Simulation summary

Crystal  Case  Theory  Remark  Result
hexafluorobutadiene adsorbed on Ru(0001), with a quarter layer of O in hcp hollows (2×2)  non-dissociative adsorption, θ = 0.99 nm⁻²  r2SCAN+rVV10  at best metastable, as a reacted form is lower in r2SCAN+rVV10; a bond of the surface opens  sum of the net atomic Bader charges over the adsorbate -0.06 e; adsorption-induced work function change 0.61 eV
atomic H adsorbed on Ir(111) precovered with 3.9 NH per nm²  1.03 nm² cell  rev-vdW-DF2  the layer has a lower arrangement that the search missed; the search may have missed a lower arrangement of the layer  Bader net charge Q_ads -0.09 e; work function change upon adsorption, ΔΦ -0.01 eV; highest harmonic vibrational frequency of the adsorbate 2089 1/cm
H2 adsorbed on Mo(110) precovered with 2.7 CH2CHCH2 per nm²  1.12 nm² cell  rev-vdW-DF2  -  Bader net charge Q_ads -0.21 e; work function change upon adsorption, ΔΦ -0.05 eV; highest harmonic vibrational frequency of the adsorbate 2306 1/cm
iPrOH adsorbed on bare α-quartz SiO2(0001), closed by siloxane bridges  coverage 0.70 per nm², intact  r2SCAN+rVV10  -  sum of the net atomic Bader charges over the adsorbate 0.00 e; vacuum-level change caused by the adsorbate -0.01 eV